Q: What does r2SCAN+U+rVV10 give for V₂LiBr₆ [#162]?
A: The magnetization is 0.26 T and the spin polarization P at the Fermi energy is 100 %.

Q: What does r²SCAN give for RhPt5 [Cmmm]?
A: The magnetization is 0.42 T and the spin polarization P at the Fermi energy is -16 %.

Q: What does r²SCAN give for Ga₅Ru₆Cr [#65]?
A: The magnetization is 0.079 T and the spin polarization P at the Fermi energy is 31 %.

Task: estimate the r2SCAN+U result for CePuCl6 [P-6].
Answer: magnetization 0.34 T

Task: estimate the r²SCAN result for Mg₂Sc [#63].
Answer: magnetization 0.033 T and spin polarization P at the Fermi energy -2 %

Q: What does r2SCAN+U+rVV10 give for VSrNa₂Cl₆ [#146]?
A: The magnetization is 0.14 T.

Q: What does r²SCAN give for AgPd₆Ba₁₂ [#204]?
A: The magnetization is 0.041 T and the spin polarization P at the Fermi energy is 4 %.

Q: What does r²SCAN give for Ni2CrSe4 [Imma]?
A: The magnetization is 0.21 T and the spin polarization P at the Fermi energy is 56 %.